DFT results

* NH3-promoted cleavage of the Si–F bond by H2O in aqueous Si(OSiH3)3–F (a model cluster for fluorinated SiO2), 3 further explicit waters, etchant at 1 mol/L, an alternative to the lowest path found, associative path: PBE0-D3(BJ)/SMD//B3LYP-D4 (remark: this method missed its lab check) Gibbs energy of activation at 25 °C taken as the largest increase from the reactants or any preceding minimum 58.6 kJ/mol
* aqueous cleavage of the Si-O bond of Si(OSi(OH)3)(OH)2-OSi(OH)3 (a cluster model of SiO2) by acid hydrolysis with H3O⁺, 3 further explicit waters, etchant at 1 mol/L, associative path: ωB97M-V/C-PCM//B3LYP-D4 (remark: this method missed its lab check; probably too high, as the hydronium must stay beside the bond) Gibbs energy of activation at 25 °C taken as the largest increase from the reactants or any preceding minimum 77.9 kJ/mol, base-10 logarithm of the per-bond Eyring rate in s⁻¹ at 25 °C and an etchant concentration of 1 mol L⁻¹ -0.9
* the aqueous cleavage of the Si-N bond of SiH2(NH2)-NHSiH3 (a cluster model of hydrogen-rich nitride or polysilazane) by acid hydrolysis with H3O⁺, 3 further explicit waters, etchant at 1 mol/L, associative path: r2SCAN-D4/SMD//B3LYP-D4 (remark: this method missed its lab check; probably overstates the barrier, as another protonated group would leave first; rough, as its top isn't a saddle; ωB97M-V's Si-N barriers are far below those from measured etch rates) Gibbs energy of activation at 25 °C taken as the largest increase from the reactants or any preceding minimum 25.7 kJ/mol, base-10 logarithm of the per-bond Eyring rate in s⁻¹ at 25 °C and an etchant concentration of 1 mol L⁻¹ 8.3
* breaking of the B-N bond in a cluster model of SiBN, B(OH)2-NHSiH3, on reaction with HF in the aqueous phase, 3 further explicit waters, etchant at 1 mol/L, associative path: ωB97M-V/C-PCM//B3LYP-D4 (remark: this method missed its lab check) Gibbs energy of activation at 25 °C taken as the largest increase from the reactants or any preceding minimum 80.4 kJ/mol, base-10 logarithm of the per-bond Eyring rate in s⁻¹ at 25 °C and an etchant concentration of 1 mol L⁻¹ -1.3
* cleavage of the Si–Si bond in the Si cluster model Si(OH)F2-SiH3 by HF in water, 3 further explicit waters, etchant at 1 mol/L, an alternative to the lowest path found, associative path: DLPNO-CCSD(T)/CBS//B3LYP-D4 plus ωB97M-V/SMD solvation (remark: this method missed its lab check) Gibbs energy of activation at 25 °C taken as the largest increase from the reactants or any preceding minimum 108.2 kJ/mol
* breaking of the Al-O bond in a cluster model of Al2O3, Al(OH)2(H2O)-OAl(OH)2(H2O), on reaction with HCl in the aqueous phase, 3 further explicit waters, etchant at 1 mol/L, its parts already together, a path on which the metal first binds the new group: r2SCAN-D4/SMD//B3LYP-D4 (remark: this method missed its lab check; the metal has fewer neighbors than in many solids, so may react far more easily than its film; the metal may hold too few waters; ωB97M-V's barriers on metals are below measured ones; forms with a further bridge, which can be much lower, were left out) Gibbs energy of activation at 25 °C taken as the largest increase from the reactants or any preceding minimum 58.2 kJ/mol, common logarithm of the transition-state theory (TST) rate per bond per second with 1 molar pre-associated etchant at 25 °C 2.6
* the aqueous cleavage of the Ga-O bond of GaF2(H2O)-OGa(OH)2(H2O) (a cluster model of Ga2O3) by H2O2 (keeping its O-O bond), 3 further explicit waters, etchant at 1 mol/L, an alternative to the lowest path found, a path on which the metal first binds the new group: ωB97M-V/SMD//B3LYP-D4 (remark: this method missed its lab check; the metal has fewer neighbors than in many solids, so may react far more easily than its film; the metal may hold too few waters; ωB97M-V's barriers on metals are below measured ones; forms with a further bridge, which can be much lower, were left out) Gibbs energy of activation at 25 °C taken as the largest increase from the reactants or any preceding minimum 49.6 kJ/mol
* Ga-O scission by HO2⁻(aq) (no O-O scission in the anion, Ga2O3 modeled as the cluster Ga(OH)2(H2O)-OGa(OH)2(H2O)), 3 further explicit waters, etchant at 1 mol/L, an alternative to the lowest path found, a path on which the metal first binds the new group: ωB97M-V/SMD//B3LYP-D4 (remark: this method missed its lab check; the metal has fewer neighbors than in many solids, so may react far more easily than its film; the metal may hold too few waters; ωB97M-V's barriers on metals are below measured ones; forms with a further bridge, which can be much lower, were left out) Gibbs energy of activation at 25 °C taken as the largest increase from the reactants or any preceding minimum 47.5 kJ/mol
* breaking of the Si-O bond in a cluster model of SiO2, Si(OSiH3)2F-OSiH3, on reaction with HCl in the aqueous phase, 3 further explicit waters, etchant at 1 mol/L, its parts already together, associative path: ωB97M-V/C-PCM//B3LYP-D4 (remark: this method missed its lab check) Gibbs energy of activation at 25 °C taken as the largest increase from the reactants or any preceding minimum 92.2 kJ/mol, common logarithm of the transition-state theory (TST) rate per bond per second with 1 molar pre-associated etchant at 25 °C -3.4
* aqueous cleavage of the Ga-O bond of Ga(OH)2(H2O)-OSn(OH)3 (a cluster model of an oxide of In, Ga, Zn or Sn, such as IGZO or ITO) by water, 3 further explicit waters, in pure water, hydrolysis: PBE0-D3(BJ)/SMD//B3LYP-D4 (remark: this method missed its lab check; the metal has fewer neighbors than in many solids, so may react far more easily than its film; the metal may hold too few waters; ωB97M-V's barriers on metals are below measured ones; forms with a further bridge, which can be much lower, were left out) Gibbs energy of activation at 25 °C taken as the largest increase from the reactants or any preceding minimum 25.9 kJ/mol, decadic logarithm of the Eyring–Polanyi rate per bond in s⁻¹ at 25 °C in neat water 8.3
* aqueous oxidation of the Si-H bond of Si(SiH3)(PH2)(OH)-H (a cluster model of silicon with phosphorus) by H2O2, 3 further explicit waters, etchant at 1 mol/L, multistep oxidation: ωB97M-V/SMD//B3LYP-D4 (remark: this method missed its lab check) Gibbs energy of activation at 25 °C taken as the largest increase from the reactants or any preceding minimum 120.7 kJ/mol, base-10 logarithm of the per-bond Eyring rate in s⁻¹ at 25 °C and an etchant concentration of 1 mol L⁻¹ -8.4, log10 k_Eyring (second order, per bond, k in L mol⁻¹ s⁻¹, dilute limit, 25 °C) -8.4
* cleavage of the Ge–Sn bond by aqueous OH⁻ in the GeF3-SnH3 cluster model of GeSn, 3 further explicit waters, etchant at 1 mol/L, associative path: LC-ωPBE-D3(BJ)/SMD//B3LYP-D4 (remark: this method missed its lab check) Gibbs energy of activation at 25 °C taken as the largest increase from the reactants or any preceding minimum 118.9 kJ/mol, base-10 logarithm of the per-bond Eyring rate in s⁻¹ at 25 °C and an etchant concentration of 1 mol L⁻¹ -8.0
* neutral Ge–Si bond hydrolysis in GeH3–SiH3 (SiGe cluster model) in water, 3 further explicit waters, in pure water, an alternative to the lowest path found, direct path with no adduct: r2SCAN-D4/SMD//B3LYP-D4 (remark: this method missed its lab check; ωB97M-V's barriers for Ge and SiGe are far above those from measured etch rates) Gibbs energy of activation at 25 °C taken as the largest increase from the reactants or any preceding minimum 188.9 kJ/mol
* H3PO4 attack on a Si(OH)3-OGe(OH)3 cluster representing oxidized SiGe with Si–O bond rupture in aqueous medium, 3 further explicit waters, etchant at 1 mol/L, associative path: PBE0-D3(BJ)/SMD//B3LYP-D4 (remark: this method missed its lab check) Gibbs energy of activation at 25 °C taken as the largest increase from the reactants or any preceding minimum 57.9 kJ/mol, base-10 logarithm of the per-bond Eyring rate in s⁻¹ at 25 °C and an etchant concentration of 1 mol L⁻¹ 2.6
* aqueous-phase reaction of Si(OH)3-OH with water that breaks the Si–O bond, 3 further explicit waters, in pure water, associative path: DLPNO-CCSD(T)/CBS//B3LYP-D4 plus ωB97M-V/SMD solvation (remark: this method missed its lab check) Gibbs energy of activation at 25 °C taken as the largest increase from the reactants or any preceding minimum 101.2 kJ/mol, decadic logarithm of the Eyring–Polanyi rate per bond in s⁻¹ at 25 °C in neat water -4.9
* aqueous cleavage of the Ti-N bond of Ti(OOH)(OH)2-NHTi(OH)3 (a cluster model of titanium nitride in peroxide) by HF2⁻, 3 further explicit waters, etchant at 1 mol/L, a path on which the metal first binds the new group: ωB97M-V/C-PCM//B3LYP-D4 (remark: this method missed its lab check; the metal has fewer neighbors than in many solids, so may react far more easily than its film; the metal may hold too few waters; ωB97M-V's barriers on metals are below measured ones; forms with a further bridge, which can be much lower, were left out) Gibbs energy of activation at 25 °C taken as the largest increase from the reactants or any preceding minimum 21.5 kJ/mol, base-10 logarithm of the per-bond Eyring rate in s⁻¹ at 25 °C and an etchant concentration of 1 mol L⁻¹ 9.0
* solution-phase oxidation by HO2⁻ of the Si–Ge linkage in Si(SiH3)2(OH)–GeH3 (a cluster mimicking SiGe, with water as solvent), 3 further explicit waters, etchant at 1 mol/L, multistep oxidation: LC-ωPBE-D3(BJ)/SMD//B3LYP-D4 (remark: this method missed its lab check; ωB97M-V's barriers for Ge and SiGe are far above those from measured etch rates) Gibbs energy of activation at 25 °C taken as the largest increase from the reactants or any preceding minimum 44.6 kJ/mol, base-10 logarithm of the per-bond Eyring rate in s⁻¹ at 25 °C and an etchant concentration of 1 mol L⁻¹ 5.0
* Si–N bond cleavage by aqueous OH⁻ in the silicon nitride cluster model Si(NHSiH3)2(NH2)-NH2, 3 further explicit waters, etchant at 1 mol/L, associative path: ωB97M-V/SMD//B3LYP-D4 (remark: this method missed its lab check; ωB97M-V's Si-N barriers are far below those from measured etch rates) Gibbs energy of activation at 25 °C taken as the largest increase from the reactants or any preceding minimum 59.1 kJ/mol, base-10 logarithm of the per-bond Eyring rate in s⁻¹ at 25 °C and an etchant concentration of 1 mol L⁻¹ 2.4, log10 k_Eyring (second order, per bond, k in L mol⁻¹ s⁻¹, dilute limit, 25 °C) 2.4
* cleavage of the Ga–P bond by aqueous OH⁻ in the Ga(OH)2(H2O)-PH2 cluster model of GaP, 2 further explicit waters, etchant at 1 mol/L, an alternative to the lowest path found, hydrolysis: r2SCAN-D4/SMD//B3LYP-D4 (remark: this method missed its lab check; the metal has fewer neighbors than in many solids, so may react far more easily than its film; the metal may hold too few waters; ωB97M-V's barriers on metals are below measured ones) Gibbs energy of activation at 25 °C taken as the largest increase from the reactants or any preceding minimum 94.7 kJ/mol
* Ge–H bond cleavage by H2O in the Ge(SiH3)F2–H cluster model of SiGe in aqueous solution, 3 further explicit waters, in pure water, an alternative to the lowest path found, direct path with no adduct: ωB97M-V/C-PCM//B3LYP-D4 (remark: this method missed its lab check; ωB97M-V's barriers for Ge and SiGe are far above those from measured etch rates) Gibbs energy of activation at 25 °C taken as the largest increase from the reactants or any preceding minimum 124.5 kJ/mol
* NH3-assisted Si-O hydrolysis step in aqueous etching of SiO2 (modeled by the SiF3-OSiH3 cluster), 3 further explicit waters, etchant at 1 mol/L, an alternative to the lowest path found, associative path: r2SCAN-D4/SMD//B3LYP-D4 (remark: this method missed its lab check) Gibbs energy of activation at 25 °C taken as the largest increase from the reactants or any preceding minimum 45.1 kJ/mol
* H2O2-mediated oxidation of the silicon model compound Si(SiH3)2(OH)–H at the Si–H bond in aqueous solution, 3 further explicit waters, etchant at 1 mol/L, multistep oxidation: ωB97M-V/C-PCM//B3LYP-D4 (remark: this method missed its lab check; probably too high, as this functional overestimates saddles with a long O-O bond) Gibbs energy of activation at 25 °C taken as the largest increase from the reactants or any preceding minimum 129.7 kJ/mol, base-10 logarithm of the per-bond Eyring rate in s⁻¹ at 25 °C and an etchant concentration of 1 mol L⁻¹ -9.9
* aqueous oxidation of the Si-Si bond of SiH(OH)-SiH2 in the ring SiH(OH)(SiH2)3 (a cluster model of amorphous silicon) by peracetic acid, 3 further explicit waters, etchant at 1 mol/L, multistep oxidation: LC-ωPBE-D3(BJ)/SMD//B3LYP-D4 (remark: this method missed its lab check) Gibbs energy of activation at 25 °C taken as the largest increase from the reactants or any preceding minimum 85.9 kJ/mol, base-10 logarithm of the per-bond Eyring rate in s⁻¹ at 25 °C and an etchant concentration of 1 mol L⁻¹ -2.3
* SiH2(SiH3)-SiH3 + HF2⁻ + NH4⁺ (aqueous Si–Si cleavage, Si cluster model), 3 further explicit waters, etchant at 1 mol/L, its parts already together, associative path: PBE0-D3(BJ)/SMD//B3LYP-D4 (remark: this method missed its lab check) Gibbs energy of activation at 25 °C taken as the largest increase from the reactants or any preceding minimum 104.9 kJ/mol, common logarithm of the transition-state theory (TST) rate per bond per second with 1 molar pre-associated etchant at 25 °C -5.6